Calculated properties

Ni3InGa2 (space group P6/mmm), (10-11) surface, no spin by r2SCAN => surface energy 1.6 J m-2
TiWSi (space group Pnma) by r2SCAN => mean energy for a set of vacant lattice sites 2.46 eV
Rb7Na4SrCe4F24 (space group Cmm2) by r2SCAN+U (remark: the magnetic order is undecided) => max. atomic moment 0.98 μ_B, volume magnetization μ$_{0M}$ 0.08 T, energy of the lowest non-ferromagnetic order relative to the ferromagnetic state -1 meV per magnetic atom
Ho$_{4}$SnSe$_{3}$ (space group I4/mmm) by r2SCAN+rVV10 => volume per atom 25 Å³ per atom
ordered Hf$_{0.5}$Zr$_{1.5}$C (space group P-3m1), (0001) facet by RPBE => E$_{ad}$ of H using RPBE -1.27 eV, ΔE_OH* (RPBE) -2.541 eV, energy of adsorption of H minus that of OH using the Hammer–Hansen–Nørskov revised PBE (RPBE) functional 1.27 eV
HfGe (space group Pnma), (210) facet by r2SCAN => surface energy 1.2 J m-2
Ta4Ru (space group I4/m) by r2SCAN => density ρ 16.10 g/cm^3, formation energy with respect to competing phases 8 meV/atom, energy of cohesion 7.88 eV per atom, DOS at the Fermi level 0.57 per eV per atom
Ca$_{2}$Ni$_{6}$As$_{5}$ (space group C2/m) by r2SCAN => formation energy per atom -0.5 eV per atom